Simulation summary

We ran DFT-PBE on monoclinic VTaP₂ in C2 and found that its calculated energy gap between occupied and unoccupied states is 0.000 eV.
When rocksalt cesium chloride is calculated with PBE+D3(BJ), the calculated E_gap is 5.05 eV. Measurements on CsCl (CsCl type, Pm-3m) find a band gap of 8.3 eV (mostly low-temperature values).
We ran PBE+D3(BJ) on a sheet of GaInAl₄Se₆ (remark: doubtful) and found that its ionization energy is 5.53 eV.
When P replacing O (5-fold site) in orthorhombic zirconium germanate in F222 (under +1.5% of biaxial strain in the (110) plane (on the ordered crystal's own axes), 12.5% P) is calculated with DFT (LDA), the lattice parameter a is 5.637 Å, the b-axis length is 5.429 Å, the c is 10.35 Å, the ⟨d⟩ from the doped site to its 5 NNs is 2.473 Å and the per-atom volume change ΔV/V0 is 7.070 %.
When the neutral Ge vacancy (site 1 of 4) in monoclinic SnGe₄STe₄ in Cm (30-atom cell, from the pure elements) is calculated with RPBE, the formation enthalpy is 0.89 eV.
We ran DFT (LDA) on trigonal titanium disulfide in P3̄m1 and found that its DOS within ~0.2 eV of EF is 0.210 states/eV per atom and its average band velocity magnitude at EF is 3.924 10⁵ m/s.
We ran DFT-PBE on the (010) facet of orthorhombic zirconium monogermanide in Pnma (7.9 Å film) and found that its WF is 3.50 eV.
When a sheet of HfTaSe4 is calculated with DFT-PBE, the WF is 4.81 eV.